{"compound": "amorphous InGaZnO4 with a low mass density of 5.24 g cm⁻³", "system": "Zn atom (with a share of the trapped electrons; neighbours O at 1.92 and 1.95 Å; nearest metal In at 2.53 Å; 2.09 Å from the defect) at an O vacancy (charge 0; the missing O was bonded to 2 In and 1 Zn; nearest metals In at 1.8 Å, Zn at 2.1 Å, In at 2.5 Å, Ga at 3.1 Å and Ga at 3.6 Å)", "method": "HSE06 on r2SCAN geometries", "remark": "such values missed their lab check; a learned potential made the glass", "quadrupole coupling C_Q of ⁶⁷Zn [MHz]": 48.3, "field-gradient asymmetry η": 0.26}